DFT results

According to HSE, a Pd<sub>Ag</sub> center (13-fold site) in Ca<sub>2</sub>ScAg<sub>3</sub> (P4/mmm) (16.7% Pd substitution) (remark: doubtful: the k-mesh, or the interpolation on it, may be too coarse) has a mean density of states in a window of roughly ±0.4 eV centred on E<sub>F</sub> of 0.553 states/eV per atom.

At the GGA-PBEsol level, Au<sub>8</sub>Zn<sub>2</sub>Sn (C2/m) shows a mean density of states in a window of roughly ±0.4 eV centred on E<sub>F</sub> of 0.268 states/eV per atom, a Hill shear modulus of 25.20 GPa, a Hill Young's modulus E<sub>H</sub> of 71.16 GPa, a ν (Hill average) of 0.412, an isotropic aggregate V<sub>P</sub> of 3.221 km/s and a polycrystalline shear wave velocity of 1.248 km/s.

According to GGA-PBEsol, Zn substituting for Al in NiAl2O4 (Fd-3m) (1 in 16) has a mean density of states in a window of roughly ±0.4 eV centred on E<sub>F</sub> of 0.396 states/eV per atom, a degree of spin polarisation around E<sub>F</sub> of -99.81 %, a net μ<sub>spin</sub> per cell of 17 Bohr magnetons and a maximum spin magnetic moment on a single atom of 1.572 Bohr magnetons.

According to HSE, LaUW2B8 (Amm2) has a mean density of states in a window of roughly ±0.4 eV centred on E<sub>F</sub> of 0.192 states/eV per atom, a degree of spin polarisation around E<sub>F</sub> of -0.58 % and a maximum spin magnetic moment on a single atom of 1.590 Bohr magnetons.